compound; space group; method; density of states within about 0.4 eV of the Fermi energy [states/eV per atom]
rhombohedral ZrAg; R-3m; r²SCAN; 0.909